DFT results

1. NbO8ScSi2 (I-4): hybrid DFT (HSE06) calculated band gap E_g 4.40 eV
2. C2CuNa (P4/mmm), ε_[100] = -0.5%, uniaxial: r2SCAN+D4 calculated minimum direct energy gap 1.083 eV
3. Ga2S2Te (I41md): vdW-DF3-opt1 calculated band gap E_g 1.91 eV
4. Mg6GaSn (P4/mmm): hybrid DFT (HSE06) calculated band gap E_g 0.00 eV